When the reaction Rh(cyclo[CCHCHCHCH])* → Rh* + cyclo[CCHCHCHCH]* on Si-terminated MnP-type RhSi(011) (axes b < a < c) is calculated with harmonic transition-state theory on rev-vdW-DF2 (remark: this method missed its lab check on barriers; the saddle has no imaginary mode on a rigid slab), the log10 of the forward rate constant in s⁻¹ at 200 °C is -3.7, the log10 of the forward rate constant in s⁻¹ at 300 °C is -0.7, the log10 of the forward rate constant in s⁻¹ at 400 °C is 1.4 and the base-10 logarithm of the per-site reverse rate constant in s⁻¹ at 300 °C and unit coverages is 8.9. When the reaction C2H2* → 2 CH* on Ni/Si-terminated NiSi(010) (axes b < a < c) is calculated with harmonic transition-state theory on optB88-vdW//rev-vdW-DF2 (remark: the same calculation in rev-vdW-DF2 missed its lab check on barriers; the barrier may be too low, as DFT didn't follow the whole path), the log10 of the forward rate constant in s⁻¹ at 200 °C is 1.2, the log10 of the forward rate constant in s⁻¹ at 300 °C is 3.3, the log10 of the forward rate constant in s⁻¹ at 400 °C is 4.7, the base-10 logarithm of the per-site reverse rate constant in s⁻¹ at 300 °C and unit coverages is 2.4 and the log10 of the reactive uptake coefficient per gas-surface collision at T = 300 °C is 0.0. When the reaction CH2C(C)C(C)CH2O* → CH2C(C)C(C)CH2* + O* on Ru(0001) is calculated with harmonic transition-state theory on optB88-vdW//rev-vdW-DF2 (remark: the same calculation in rev-vdW-DF2 missed its lab check on barriers), the log10 of the forward rate constant in s⁻¹ at 200 °C is 9.0, the log10 of the forward rate constant in s⁻¹ at 300 °C is 9.7, the log10 of the forward rate constant in s⁻¹ at 400 °C is 10.3 and the base-10 logarithm of the per-site reverse rate constant in s⁻¹ at 300 °C and unit coverages is -1.1. We ran harmonic transition-state theory on r2SCAN+rVV10//rev-vdW-DF2 on *CNH → *CN + *H on CoSi$_2$(111) (Si-terminated) (remark: the same calculation in rev-vdW-DF2 missed its lab check on barriers) and found that its log10 of the forward rate constant in s⁻¹ at 200 °C is 0.3, its log10 of the forward rate constant in s⁻¹ at 300 °C is 2.3, its log10 of the forward rate constant in s⁻¹ at 400 °C is 3.7 and its base-10 logarithm of the per-site reverse rate constant in s⁻¹ at 300 °C and unit coverages is 2.2. We ran harmonic transition-state theory on RPBE//rev-vdW-DF2 on decomposition of adsorbed CHNH$_2$ to adsorbed NH$_2$ and adsorbed CH on the Rh(111) surface and found that its log10 of the forward rate constant in s⁻¹ at 200 °C is 3.6, its log10 of the forward rate constant in s⁻¹ at 300 °C is 5.4, its log10 of the forward rate constant in s⁻¹ at 400 °C is 6.7 and its base-10 logarithm of the per-site reverse rate constant in s⁻¹ at 300 °C and unit coverages is 1.3. We ran harmonic transition-state theory on rev-vdW-DF2 on the reaction CHC* → C2* + H* on Ir(211) (remark: this method missed its lab check on barriers) and found that its log10 of the forward rate constant in s⁻¹ at 200 °C is 3.0, its log10 of the forward rate constant in s⁻¹ at 300 °C is 4.9, its log10 of the forward rate constant in s⁻¹ at 400 °C is 6.1 and its base-10 logarithm of the per-site reverse rate constant in s⁻¹ at 300 °C and unit coverages is 5.4. We ran harmonic transition-state theory on optB88-vdW//rev-vdW-DF2 on the reaction Al(CH3CH(CH2)CH3)2(CH3)* → Al(CH3CH(CH2)CH3)(CH3)* + CH3CH(CH2)CH3* on Al-terminated γ-TiAl(110) (remark: the same calculation in rev-vdW-DF2 missed its lab check on barriers) and found that its log10 of the forward rate constant in s⁻¹ at 200 °C is 11.9, its log10 of the forward rate constant in s⁻¹ at 300 °C is 12.1, its log10 of the forward rate constant in s⁻¹ at 400 °C is 12.3, its base-10 logarithm of the per-site reverse rate constant in s⁻¹ at 300 °C and unit coverages is 9.3 and its log10 of the reactive uptake coefficient per gas-surface collision at T = 300 °C is 0.0. We ran harmonic transition-state theory on rev-vdW-DF2 on Ta(CH$_3$O)$_2$(NH$_3$)* → Ta(CH$_3$O)(NH$_3$)* + CH$_3$O* on TaN(10$\bar{1}$1) (ε phase, N-term.) (remark: this method missed its lab check on barriers) and found that its log10 of the forward rate constant in s⁻¹ at 200 °C is 5.2, its log10 of the forward rate constant in s⁻¹ at 300 °C is 6.7, its log10 of the forward rate constant in s⁻¹ at 400 °C is 7.7 and its base-10 logarithm of the per-site reverse rate constant in s⁻¹ at 300 °C and unit coverages is 4.2. When the reaction SiHCl2* → SiHCl* + Cl* on Si-terminated C49-TiSi2(021) (axes a < c < b) is calculated with harmonic transition-state theory on optB88-vdW//rev-vdW-DF2 (remark: the same calculation in rev-vdW-DF2 missed its lab check on barriers), the log10 of the forward rate constant in s⁻¹ at 200 °C is 5.7, the log10 of the forward rate constant in s⁻¹ at 300 °C is 6.9, the log10 of the forward rate constant in s⁻¹ at 400 °C is 7.7 and the base-10 logarithm of the per-site reverse rate constant in s⁻¹ at 300 °C and unit coverages is 3.3. When the decomposition of surface-bound MoI$_2$ to surface-bound MoI and iodine adatom on Mo(111) is calculated with harmonic transition-state theory on r2SCAN+rVV10//rev-vdW-DF2 (remark: the same calculation in rev-vdW-DF2 missed its lab check on barriers), the log10 of the forward rate constant in s⁻¹ at 200 °C is 7.6, the log10 of the forward rate constant in s⁻¹ at 300 °C is 8.4, the log10 of the forward rate constant in s⁻¹ at 400 °C is 8.9 and the base-10 logarithm of the per-site reverse rate constant in s⁻¹ at 300 °C and unit coverages is 8.1. We ran harmonic transition-state theory on r2SCAN+rVV10//rev-vdW-DF2 on the reaction SiBr3* → SiBr2* + Br* on Si-terminated ZrSi2(021) (axes c < a < b) (remark: the same calculation in rev-vdW-DF2 missed its lab check on barriers; no saddle was found on the path) and found that its log10 of the forward rate constant in s⁻¹ at 200 °C is 10.4, its log10 of the forward rate constant in s⁻¹ at 300 °C is 10.9, its log10 of the forward rate constant in s⁻¹ at 400 °C is 11.4 and its base-10 logarithm of the per-site reverse rate constant in s⁻¹ at 300 °C and unit coverages is 3.0. We ran harmonic transition-state theory on r2SCAN+rVV10//rev-vdW-DF2 on SiCl2CH2CHCH2_ad → SiClCH2CHCH2_ad + Cl_ad on IrSi (011) (Si-terminated, axes b < a < c) (remark: the same calculation in rev-vdW-DF2 missed its lab check on barriers; no saddle was found on the path) and found that its log10 of the forward rate constant in s⁻¹ at 200 °C is 13.0, its log10 of the forward rate constant in s⁻¹ at 300 °C is 13.1, its log10 of the forward rate constant in s⁻¹ at 400 °C is 13.1 and its base-10 logarithm of the per-site reverse rate constant in s⁻¹ at 300 °C and unit coverages is 6.7. When the reaction CNH* → CN* + H* on Al/Ni-terminated NiAl(110) precovered with 6.4 CN per nm² (supercell area of 0.94 nm²) is calculated with harmonic transition-state theory on optB88-vdW//rev-vdW-DF2 (remark: the same calculation in rev-vdW-DF2 missed its lab check on clean surfaces' barriers; the layer rearranges into a higher form than its reference, and a lower one may exist), the log10 of the forward rate constant in s⁻¹ at 200 °C is -2.4, the log10 of the forward rate constant in s⁻¹ at 300 °C is 0.2, the log10 of the forward rate constant in s⁻¹ at 400 °C is 2.1 and the base-10 logarithm of the per-site reverse rate constant in s⁻¹ at 300 °C and unit coverages is 2.4. When splitting of Si(CH3)2* into co-products SiCH3* and CH3* on the (111) face of nickel is calculated with harmonic transition-state theory on RPBE//rev-vdW-DF2, the log10 of the forward rate constant in s⁻¹ at 200 °C is 5.8, the log10 of the forward rate constant in s⁻¹ at 300 °C is 6.9, the log10 of the forward rate constant in s⁻¹ at 400 °C is 7.7 and the base-10 logarithm of the per-site reverse rate constant in s⁻¹ at 300 °C and unit coverages is 7.8. We ran harmonic transition-state theory on optB88-vdW//rev-vdW-DF2 on the cleavage of the acetylacetonate ligand from adsorbed Al(C$_2$H$_5$)(acac) on Al/Rh-terminated RhAl(110) (both fragments remaining adsorbed) (acac: acetylacetonate) (remark: the same calculation in rev-vdW-DF2 missed its lab check on barriers; the surface itself rearranges; DFT didn't follow the whole path) and found that its log10 of the forward rate constant in s⁻¹ at 200 °C is 1.8, its log10 of the forward rate constant in s⁻¹ at 300 °C is 3.9, its log10 of the forward rate constant in s⁻¹ at 400 °C is 5.3 and its base-10 logarithm of the per-site reverse rate constant in s⁻¹ at 300 °C and unit coverages is 10.6. When the step in which adsorbed MoO$_2$Br$_2$ and adsorbed SiH$_3$ react to give adsorbed MoO$_2$Br and adsorbed SiH$_3$Br on Si-terminated tetragonal MoSi$_2$(112) is calculated with harmonic transition-state theory on rev-vdW-DF2 (remark: this method missed its lab check on barriers), the log₁₀(k$_1$/s⁻¹), forward step, per site with θ = 1 for each adsorbed reactant, T = 200 °C is 0.8, the log₁₀(k$_1$/s⁻¹), forward step, per site with θ = 1 for each adsorbed reactant, T = 300 °C is 2.7 and the log₁₀(k$_1$/s⁻¹), forward step, per site with θ = 1 for each adsorbed reactant, T = 400 °C is 4.1.